MnIr4Ga3 (1 1 0) surface (Im-3m), slab: large | RPBE | adsorption energy of O by RPBE 0.40 eV
A15 Mo3Ge (1 0 0) surface (Pm-3n) | RPBE | adsorption energy of O by RPBE -1.26 eV | adsorption energy of N by RPBE -1.10 eV | adsorption energy of N less that of O by RPBE 0.16 eV
Ge2Nb7N6 (P-6m2), (0001) surface, slab: large | RPBE | adsorption energy of O by RPBE 0.93 eV
Ir2Sn3 (P63/mmc), (0001) surface, slab: large | RPBE | adsorption energy of O by RPBE 1.34 eV | adsorption energy of CO by RPBE -1.08 eV | adsorption energy of O less that of CO by RPBE 2.42 eV
MgZn2-type TbTc2 (0001) surface | RPBE | adsorption energy of O by RPBE -1.65 eV | adsorption energy of N by RPBE -1.10 eV | adsorption energy of N less that of O by RPBE 0.55 eV
NaNi34Zn23GaGe5 (0 0 1) surface (Cmmm) | RPBE | adsorption energy of O by RPBE 0.16 eV | adsorption energy of CO by RPBE -1.49 eV | adsorption energy of O less that of CO by RPBE 1.65 eV
LuHf2IrGeAs (0 0 1) surface (Pmmn), slab: large | RPBE | adsorption energy of O by RPBE 0.54 eV | adsorption energy of H2O by RPBE -0.45 eV | adsorption energy of O less that of H2O by RPBE 0.99 eV
Th3Ni13B2 (P6/mmm), (0001) surface | RPBE | adsorption energy of O by RPBE -0.97 eV | adsorption energy of OH by RPBE -0.85 eV | adsorption energy of O less that of OH by RPBE -0.12 eV
Tl2Rh5O10 (0 0 1) surface (Cmcm) | RPBE (remark: relaxed again to a volume 10% larger than its try's) | adsorption energy of O by RPBE 3.40 eV
Mg8Ni7RuRh8In8 (1 0 0) surface (I-4m2) | RPBE | adsorption energy of O by RPBE -0.39 eV | adsorption energy of N by RPBE -0.85 eV | adsorption energy of N less that of O by RPBE -0.46 eV
Rh11PdIn20Ga4Te4 (Amm2) | RPBE | adsorption energy of O by RPBE 0.54 eV | adsorption energy of CO by RPBE -1.36 eV | adsorption energy of O less that of CO by RPBE 1.90 eV
Mn2Rh2Sb (P-4m2), (115) surface | RPBE | adsorption energy of O by RPBE -0.28 eV | adsorption energy of CO by RPBE -1.13 eV | adsorption energy of O less that of CO by RPBE 0.86 eV
vanadium sesquisulfide (1 0 -1) surface (P21/m) | RPBE | adsorption energy of O by RPBE 0.30 eV | adsorption energy of CO by RPBE -0.48 eV | adsorption energy of O less that of CO by RPBE 0.78 eV
Sc2TiN3 (C2/m) | RPBE | adsorption energy of O by RPBE 0.03 eV
Mn2FeRh4Sb (Pmmn), (001) surface | RPBE | adsorption energy of O by RPBE 0.73 eV
Ni4Pt7 (1 1 2) surface (P-1) | RPBE | adsorption energy of O by RPBE 0.87 eV | adsorption energy of OH by RPBE 0.48 eV | adsorption energy of O less that of OH by RPBE 0.39 eV
orthorhombic SrIrO3 (1 0 0) surface | RPBE | adsorption energy of O by RPBE 1.40 eV
Na2TaW5N8 (Pmmn), (010) surface | RPBE | adsorption energy of O by RPBE -0.55 eV
CrB-type manganese monoboride (1 1 1) surface | RPBE | adsorption energy of O by RPBE -0.60 eV
Sr2Pd6Si (10-11) surface (R-3m) | RPBE | adsorption energy of O by RPBE 0.37 eV | adsorption energy of CO by RPBE -1.45 eV | adsorption energy of O less that of CO by RPBE 1.82 eV
Mn23B6 (1 1 1) surface (Fm-3m) | RPBE | adsorption energy of O by RPBE -1.46 eV | adsorption energy of C by RPBE 0.96 eV | adsorption energy of C less that of O by RPBE 2.42 eV
ZrIrAl (2 1 0) surface (Pnma) | RPBE | adsorption energy of O by RPBE -1.74 eV | adsorption energy of NH2 by RPBE -0.76 eV | adsorption energy of O less that of NH2 by RPBE -0.97 eV
Ni8Al2Si (1 1 3) surface (P4/mmm) | RPBE | adsorption energy of O by RPBE -0.11 eV
ScTaN (0 0 1) surface (P4/nmm) | RPBE | adsorption energy of O by RPBE 1.15 eV